Within DFT-r2SCAN, the (111) surface of Ta3Zn2N (P4132) (ending in 3 Ta over 3 Zn and, on the other side, ending in Ta3N3 over 3 Ta) is found to have a γ_avg of 2.64 J/m2 and a tensile surface stress averaged over both faces and all in-plane directions of 1.8 N/m.
Within r²SCAN+rVV10, the (001) surface of BaTeSe3 (Pnma) (ending in Se over Ba) is found to have a surface energy γ of 0.4 J/m2.